DFT results

Formula, System, Functional, Remark, O 1s BE shift (initial state only) vs. mean O BE of the defect-free film [eV], "Initial-state contribution to the O 1s binding energy shift, referenced to the same atom with no defect present [eV]"
amorphous InGaZnO4 of low density (5.24 g/cm³), "O atom (bonded to 2 In and 2 Zn; 3.43 Å from the defect) at interstitial H (charge +1; as a hydroxyl; nearest metals Zn at 2.5 Å, Zn at 2.6 Å, Zn at 2.6 Å, In at 2.7 Å and In at 3.2 Å)", r2SCAN meta-GGA, "not checked against measurements; a learned potential made the glass; includes a lasting rearrangement of the glass; without the cell's charged background, about 0.2 eV higher per unit of positive charge; with the core hole its sign may differ", 0.43, 0.11